Q: What does HSE06 + spin-orbit coupling give for an In0.75Al0.25As0.5P0.5/In0.8125Al0.1875As0.6875P0.3125 heterostructure grown on In0.75Al0.25As(001)?
A: The conduction band offset (In0.8125Al0.1875As0.6875P0.3125 relative to In0.75Al0.25As0.5P0.5) is -0.169 eV, the valence band offset (In0.75Al0.25As0.5P0.5 relative to In0.8125Al0.1875As0.6875P0.3125) is -0.0751 eV, the theoretical bandgap of In0.75Al0.25As0.5P0.5 is 1.21 eV and the theoretical bandgap of In0.8125Al0.1875As0.6875P0.3125 is 0.966 eV.